Simulation summary

gas-phase dissociation Mg(NEtMe)(OH) → Mg(NEtMe) + OH by PBE0-D3(BJ)//ωB97X-D3(BJ) (remark: not checked against measurements) -> bond dissociation energy at 0 K 4.45 eV
I atom loss from gaseous AlBr$_{2}$I to form AlBr$_{2}$ by CCSD(T)//ωB97X-D3(BJ) (remark: not checked against measurements) -> bond dissociation energy at 0 K 3.37 eV
gas-phase dissociation Ni(CNMe) → Ni + CNMe, CNMe: methyl isocyanide by PBE0-D3(BJ)//ωB97X-D3(BJ) (remark: not checked against measurements; the double hybrid and the other functionals disagree) -> bond dissociation energy at 0 K 1.32 eV
F atom loss from gaseous GaHF$_{2}$ to form GaHF by ωB97M-V//ωB97X-D3(BJ) (remark: not checked against measurements) -> bond dissociation energy at 0 K 5.41 eV
reaction BBr$_{3}$(CO)(g) → BBr$_{3}$(g) + CO(g) by B2GP-PLYP-D3(BJ)//ωB97X-D3(BJ) (remark: not checked against measurements) -> bond dissociation energy at 0 K 0.06 eV
gas-phase dissociation CpH → C5H5 (SMILES [C]1=CCC=C1) + H, parent molecule: cyclopentadiene by CCSD(T)//ωB97X-D3(BJ) (remark: not checked against measurements) -> bond dissociation energy at 0 K 4.93 eV
gas-phase dissociation IrMeF2 → IrMeF + F by B2GP-PLYP-D3(BJ)//ωB97X-D3(BJ) (remark: not checked against measurements; a ground state's spin is unsure) -> bond dissociation energy at 0 K 4.49 eV
NHF2 → NF2 + H (gas phase) by PBE0-D3(BJ)//ωB97X-D3(BJ) (remark: not checked against measurements) -> bond dissociation energy at 0 K 2.91 eV
the gas-phase dissociation GeCl2(NH2)2 → GeCl2(NH2) + NH2 by r²SCAN-D4//ωB97X-D3(BJ) (remark: not checked against measurements) -> bond dissociation energy at 0 K 3.33 eV
gas-phase dissociation MoCl3(PMe3)2 → MoCl2(PMe3)2 + Cl by r²SCAN-D4//ωB97X-D3(BJ) (remark: not checked against measurements; a ground state's spin is unsure) -> bond dissociation energy at 0 K 3.77 eV
reaction IrH(CO)(g) → IrH(g) + CO(g) by ωB97M-V//ωB97X-D3(BJ) (remark: not checked against measurements; unsure, as CCSD(T) disagrees; includes a large, rough spin-orbit shift) -> bond dissociation energy at 0 K 2.09 eV
gas-phase dissociation CH2=C=O → CH2C + O, parent molecule: ketene by B2GP-PLYP-D3(BJ)//ωB97X-D3(BJ) (remark: not checked against measurements) -> bond dissociation energy at 0 K 7.33 eV